Calculated properties

one CH$_{4}$ molecule on a substrate-free single-layer h-BN nanosheet with a triangular N-centered tetravacancy lined by 6 O atoms in place of the original rim atoms, TS geometry for crossing the membrane; r2SCAN+rVV10; guest harmonic frequency ω (7th highest mode, fixed sheet) 1383 cm⁻¹; guest harmonic frequency ω (8th highest mode, fixed sheet) 1335 cm⁻¹; guest harmonic frequency ω (9th highest mode, fixed sheet) 1329 cm⁻¹; guest harmonic frequency ω (10th highest mode, fixed sheet) 508 cm⁻¹; guest harmonic frequency ω (11th highest mode, fixed sheet) 462 cm⁻¹; guest harmonic frequency ω (12th highest mode, fixed sheet) 408 cm⁻¹
single H$_{2}$ molecule on freestanding graphene with a pore formed by removing one six-carbon ring and substituting O for the 6 edge atoms, TS geometry for crossing the membrane; r2SCAN+rVV10; highest harmonic vibrational frequency of the guest (sheet fixed) 4441 cm⁻¹; 2nd highest harmonic vibrational frequency of the guest (sheet fixed) 359 cm⁻¹; guest harmonic frequency ω (mode 3 in descending order, sheet held stationary) 343 cm⁻¹; guest harmonic frequency ω (4th highest mode, fixed sheet) 310 cm⁻¹; wavenumber of the imaginary mode along the path with the sheet atoms held in place 152 cm⁻¹